When monoclinic Na2PbNiO4 in P2/m, No. 10 is calculated with r2SCAN, the incompressibility is 104 GPa.

When triclinic Zr8Nb7PdC16 in P-1, No. 2 is calculated with r2SCAN, the incompressibility is 262 GPa.